First-principles data

amorphous SiO2 with 4.1 OH per 100 Å² of surface, reaction O-H* + Ru(C6H6)(chd) → O-Ru(C6H6)(chd·H)* (Ru(C6H6)(chd) = (benzene)(1,3-cyclohexadiene)ruthenium) at a full inhibitor layer of acetic acid (bound by AcOH + OH* → C2H3O2* + H2O; 3.4 per nm²), surface cell area 1.45 nm², p = 10 Pa by transition-state theory on HSE06-D3(BJ)//r²SCAN+rVV10 (remark: not checked against measurements; a spectator ligand has slipped on or left its metal; one patch of a glass that a learned potential made; the product can fall back, so it assumes a further step that takes 1 s; the slab has a lower form; with estimated vibrations) → base-10 logarithm of the per-site net rate in s⁻¹ at 150 °C, assuming no competing reactions -27.5, base-10 logarithm of the per-site net rate in s⁻¹ at 250 °C, assuming no competing reactions -23.5, base-10 logarithm of the per-site net rate in s⁻¹ at 350 °C, assuming no competing reactions -22.1
hydroxylated monoclinic ZrO2(-111), with 4.5 bridging OH per nm², reaction O-H* + MoCl5 → O-MoCl4* + HCl at a full inhibitor layer of butanethiol (bound by BuSH + OH* → C4H9S* + H2O; 3.0 per nm²), less one molecule per cell,, 1.33 nm² cell, gas at 10 Pa by transition-state theory on r²SCAN+rVV10 (remark: not checked against measurements; from a constrained structure, not a true saddle; the true top may be higher; with estimated vibrations) → base-10 logarithm of the per-site net rate in s⁻¹ at 250 °C, assuming no competing reactions -2.0, base-10 logarithm of the per-site net rate in s⁻¹ at 400 °C, assuming no competing reactions 1.5, base-10 logarithm of the per-site net rate in s⁻¹ at 550 °C, assuming no competing reactions 3.1
model native oxide of Cu: Cu2O(100), bridging OH coverage 5.6 per nm², reaction AcOH → OAc* + H* (by O-H scission; AcOH = acetic acid), surface cell area 1.43 nm², p = 10 Pa by transition-state theory on r²SCAN+rVV10 (remark: this method missed its lab check on sticking probabilities; the product can fall back, so it assumes a further step that takes 1 s; with estimated vibrations) → base-10 logarithm of the per-site net rate in s⁻¹ at 150 °C, assuming no competing reactions -6.5, base-10 logarithm of the per-site net rate in s⁻¹ at 250 °C, assuming no competing reactions -7.9, base-10 logarithm of the per-site net rate in s⁻¹ at 350 °C, assuming no competing reactions -8.8, base-10 logarithm of the per-site net rate in s⁻¹ at 450 °C, assuming no competing reactions -9.5
amorphous Si3N4, surface groups: 4.3 NH2/nm² + 4.3 NH/nm², reaction N-H* + MoOF4 → N-MoOF3* + HF at a full inhibitor layer of acetic acid (bound by AcOH + NH2* → C2H3O2* + NH3; 4.3 per nm²), surface cell area 1.16 nm², p = 10 Pa by transition-state theory on rev-vdW-DF2//r²SCAN+rVV10 (remark: not checked against measurements; a structure isn't fully relaxed; from a constrained structure, not a true saddle; its edge-sharing tetrahedra may be unusually reactive; one patch of a glass that a learned potential made; the slab has a lower form; with estimated vibrations) → base-10 logarithm of the per-site net rate in s⁻¹ at 250 °C, assuming no competing reactions -2.1, base-10 logarithm of the per-site net rate in s⁻¹ at 400 °C, assuming no competing reactions -1.4, base-10 logarithm of the per-site net rate in s⁻¹ at 550 °C, assuming no competing reactions -0.9
pristine Pt(111), reaction MoO2Cl2 → MoO2Cl* + Cl* at a full inhibitor layer of ethanol (bound by EtOH → C2H5O* + ½ H2; 4.2 per nm²), less one molecule per cell,, surface cell area 1.67 nm², p = 10 Pa by transition-state theory on optB88-vdW//r²SCAN+rVV10 (remark: not checked against measurements; a lower path may exist; from a constrained structure, not a true saddle; the product can fall back, so it assumes a further step that takes 1 s; the top may be a constrained point on the way into the layer; with estimated vibrations) → base-10 logarithm of the per-site net rate in s⁻¹ at 250 °C, assuming no competing reactions -4.9, base-10 logarithm of the per-site net rate in s⁻¹ at 400 °C, assuming no competing reactions -6.7, base-10 logarithm of the per-site net rate in s⁻¹ at 550 °C, assuming no competing reactions -7.8
pristine Mo(110), reaction SiPh(OMe)3 → C9H13O3Si* + H* (by C-H scission; SiPh(OMe)3 = trimethoxy(phenyl)silane), surface cell area 1.12 nm², p = 10 Pa by transition-state theory on rev-vdW-DF2//r²SCAN+rVV10 (remark: this method missed its lab check on sticking probabilities; crowded by its periodic images; with estimated vibrations) → base-10 logarithm of the per-site net rate in s⁻¹ at 150 °C, assuming no competing reactions 3.4, base-10 logarithm of the per-site net rate in s⁻¹ at 250 °C, assuming no competing reactions 4.2, base-10 logarithm of the per-site net rate in s⁻¹ at 350 °C, assuming no competing reactions 4.2, base-10 logarithm of the per-site net rate in s⁻¹ at 450 °C, assuming no competing reactions 4.1
bare TiN(100), reaction Hf(NMe2)4 → C8H23HfN4* + H* (by C-H scission, on the surface's metal atoms; Hf(NMe2)4 = tetrakis(dimethylamido)hafnium) at a full inhibitor layer of butanethiol (bound by BuSH → C4H9S* + ½ H2; 5.6 per nm²), 1.78 nm² cell, gas at 10 Pa by transition-state theory on optB88-vdW//r²SCAN+rVV10 (remark: not checked against measurements; from a constrained structure, not a true saddle; its electronic state is in doubt; the final products' energy is unknown; the inhibitors move aside, over an unknown barrier; the reference layer relaxed to a lower form; with estimated vibrations) → base-10 logarithm of the per-site net rate in s⁻¹ at 150 °C, assuming no competing reactions -64.9, base-10 logarithm of the per-site net rate in s⁻¹ at 250 °C, assuming no competing reactions -54.0, base-10 logarithm of the per-site net rate in s⁻¹ at 350 °C, assuming no competing reactions -46.5
amorphous Al2O3 with 7.2 OH per square nanometre, following O-H* + WF6 → O-WF5* + HF, reaction WF5* + H2 → WHF4* + HF, surface cell area 1.11 nm², p = 10 Pa by transition-state theory on HSE06-D3(BJ)//r²SCAN+rVV10 (remark: not checked against measurements; one patch of a glass that a learned potential made; the precursor's own reaction is doubtful; the slab has a lower form) → base-10 logarithm of the per-site net rate in s⁻¹ at 150 °C, assuming no competing reactions -17.3, base-10 logarithm of the per-site net rate in s⁻¹ at 250 °C, assuming no competing reactions -13.6, base-10 logarithm of the per-site net rate in s⁻¹ at 350 °C, assuming no competing reactions -11.1, base-10 logarithm of the per-site net rate in s⁻¹ at 450 °C, assuming no competing reactions -9.2
amorphous MoO3 surface bearing 4.1 OH groups per square nanometer, a model of the native oxide on Mo metal, reaction Ru(EtCp)(NC4H4) → C11H12NRu* + H* (by C-H scission; Ru(EtCp)(NC4H4) = (ethylcyclopentadienyl)(pyrrolyl)ruthenium), surface cell area 1.46 nm², p = 10 Pa by transition-state theory on r²SCAN+rVV10 (remark: this method missed its lab check on sticking probabilities; an upper limit; from a constrained structure, not a true saddle; its electronic state is in doubt; one patch of a glass that a learned potential made; with estimated vibrations) → base-10 logarithm of the per-site net rate in s⁻¹ at 150 °C, assuming no competing reactions -21.3, base-10 logarithm of the per-site net rate in s⁻¹ at 250 °C, assuming no competing reactions -16.1, base-10 logarithm of the per-site net rate in s⁻¹ at 350 °C, assuming no competing reactions -13.7, base-10 logarithm of the per-site net rate in s⁻¹ at 450 °C, assuming no competing reactions -12.0
amorphous HfO2 with 6.7 OH per 100 Å² of surface, reaction Hf(NMe2)4 → HfC8H24N4(H)* (in which the surface's O-H bond parts, with what it took from the surface in brackets; Hf(NMe2)4 = tetrakis(dimethylamido)hafnium) at a full inhibitor layer of iodoethane (bound by EtI → C2H5* + I*; 1.7 per nm²), less one molecule per cell,, surface cell area 1.19 nm², p = 10 Pa by transition-state theory on ωB97M-V//r²SCAN+rVV10 (remark: not checked against measurements; one patch of a glass that a learned potential made; the product can fall back, so it assumes a further step that takes 1 s; with estimated vibrations) → base-10 logarithm of the per-site net rate in s⁻¹ at 150 °C, assuming no competing reactions 4.1, base-10 logarithm of the per-site net rate in s⁻¹ at 250 °C, assuming no competing reactions 2.0, base-10 logarithm of the per-site net rate in s⁻¹ at 350 °C, assuming no competing reactions -1.6
amorphous Ta2O5 with 4.7 OH per nm², reaction O-[C4H12NSi]* + MoO2Cl2 → O-MoOCl2(O[C4H12NSi])* at a full inhibitor layer of bis(dimethylamino)dimethylsilane (bound by SiMe2(NMe2)2 + H* → SiC4H12N* + C2H7N; 3.1 per nm²), 1.27 nm² cell, gas at 10 Pa by transition-state theory on rev-vdW-DF2//r²SCAN+rVV10 (remark: not checked against measurements; one patch of a glass that a learned potential made; the product can fall back, so it assumes a further step that takes 1 s; the slab has a lower form; with estimated vibrations) → base-10 logarithm of the per-site net rate in s⁻¹ at 250 °C, assuming no competing reactions -16.2, base-10 logarithm of the per-site net rate in s⁻¹ at 400 °C, assuming no competing reactions -15.0, base-10 logarithm of the per-site net rate in s⁻¹ at 550 °C, assuming no competing reactions -14.8
amorphous TiO2 with 4.1 OH per nm², reaction O-H* + Ru(EtCp)2 → O-Ru(EtCp)* + EtCpH (Ru(EtCp)2 = bis(ethylcyclopentadienyl)ruthenium) at a full inhibitor layer of butanethiol (bound by BuSH + OH* → C4H9S* + H2O; 2.7 per nm²), less one molecule per cell,, 1.46 nm² cell, gas at 10 Pa by transition-state theory on rev-vdW-DF2//r²SCAN+rVV10 (remark: not checked against measurements; one patch of a glass that a learned potential made; with estimated vibrations) → base-10 logarithm of the per-site net rate in s⁻¹ at 150 °C, assuming no competing reactions -17.5, base-10 logarithm of the per-site net rate in s⁻¹ at 250 °C, assuming no competing reactions -14.4, base-10 logarithm of the per-site net rate in s⁻¹ at 350 °C, assuming no competing reactions -12.4
pristine Ru(0001), reaction Hf(MeCp)2Me(OMe) → Hf(MeCp)2(OMe)* + Me* (Hf(MeCp)2Me(OMe) = methoxo(methyl)bis(methylcyclopentadienyl)hafnium) at a full inhibitor layer of acetic acid (bound by AcOH → C2H3O2* + ½ H2; 7.6 per nm²), surface cell area 1.57 nm², p = 10 Pa by transition-state theory on rev-vdW-DF2//r²SCAN+rVV10 (remark: not checked against measurements; a surface atom is drawn up, over an unknown barrier; from a constrained structure, not a true saddle; the final products' energy is unknown; with estimated vibrations) → base-10 logarithm of the per-site net rate in s⁻¹ at 150 °C, assuming no competing reactions -65.0, base-10 logarithm of the per-site net rate in s⁻¹ at 250 °C, assuming no competing reactions -53.4, base-10 logarithm of the per-site net rate in s⁻¹ at 350 °C, assuming no competing reactions -45.6
pristine W(110), reaction SiH(NMe2)3 → SiH(NMe2)2* + NMe2* (SiH(NMe2)3 = tris(dimethylamino)silane) at a full inhibitor layer of (dimethylamino)trimethylsilane (bound by SiMe3(NMe2) → SiC5H14N* + ½ H2; 2.0 per nm²), surface cell area 1.48 nm², p = 10 Pa by transition-state theory on rev-vdW-DF2//r²SCAN+rVV10 (remark: not checked against measurements; an unconfirmed saddle; other bonds change too; the inhibitors move aside, over an unknown barrier; the product can fall back, so it assumes a further step that takes 1 s; with estimated vibrations) → base-10 logarithm of the per-site net rate in s⁻¹ at 150 °C, assuming no competing reactions -27.4, base-10 logarithm of the per-site net rate in s⁻¹ at 250 °C, assuming no competing reactions -25.4, base-10 logarithm of the per-site net rate in s⁻¹ at 350 °C, assuming no competing reactions -24.1
Cu(100), with half a layer of Cl in fourfold hollows (c(2×2)), reaction Cl* + BuSH → SBu* + HCl (BuSH = butanethiol), 1.01 nm² cell, gas at 10 Pa by transition-state theory on r²SCAN+rVV10 (remark: this method missed its lab check on sticking probabilities) → base-10 logarithm of the per-site net rate in s⁻¹ at 150 °C, assuming no competing reactions -11.5, base-10 logarithm of the per-site net rate in s⁻¹ at 250 °C, assuming no competing reactions -9.6, base-10 logarithm of the per-site net rate in s⁻¹ at 350 °C, assuming no competing reactions -8.3, base-10 logarithm of the per-site net rate in s⁻¹ at 450 °C, assuming no competing reactions -7.3
AlN(0001), with NH2 on three in four of the top Al atoms and NH3 on the rest, reaction N-H* + HfCp(OMe)3 → N-Hf(C5H5)(OMe)2* + MeOH (HfCp(OMe)3 = (cyclopentadienyl)trimethoxohafnium), 1.00 nm² cell, gas at 10 Pa by transition-state theory on r²SCAN+rVV10 (remark: this method missed its lab check on sticking probabilities; a lower path may exist; the polar slab has an unscreened field) → base-10 logarithm of the per-site net rate in s⁻¹ at 150 °C, assuming no competing reactions -11.1, base-10 logarithm of the per-site net rate in s⁻¹ at 250 °C, assuming no competing reactions -10.0, base-10 logarithm of the per-site net rate in s⁻¹ at 350 °C, assuming no competing reactions -9.2, base-10 logarithm of the per-site net rate in s⁻¹ at 450 °C, assuming no competing reactions -8.7
amorphous WO3 with 4.1 OH/nm² (model of the native oxide on W), reaction O-[C4H13NSi]* + MoO2Cl2 → O-MoOCl2(O[C4H13NSi])* at a full inhibitor layer of bis(dimethylamino)dimethylsilane (bound by SiMe2(NMe2)2 + 2 H* → SiC4H13N* + C2H7N; 2.0 per nm²), less one molecule per cell,, surface cell area 1.46 nm², p = 10 Pa by transition-state theory on r²SCAN+rVV10 (remark: not checked against measurements; one patch of a glass that a learned potential made; the product can fall back, so it assumes a further step that takes 1 s; with estimated vibrations) → base-10 logarithm of the per-site net rate in s⁻¹ at 250 °C, assuming no competing reactions -11.3, base-10 logarithm of the per-site net rate in s⁻¹ at 400 °C, assuming no competing reactions -11.7, base-10 logarithm of the per-site net rate in s⁻¹ at 550 °C, assuming no competing reactions -12.1